Calculated properties

FeHfF6 (P-1) by r²SCAN+U → electron band mass 24.00 m₀
barium hexafluorohafnate (BaHfF6) (R-3m, #166) by DFT-r2SCAN → electron band mass 1.10 m₀
CoIrSb6 (cobalt iridium antimonide) (C2/m, #12) by DFT-r2SCAN → electron band mass 0.15 m₀
Ba2RuO2Se2 (C2/m, #12) by DFT-r2SCAN → electron band mass 1.20 m₀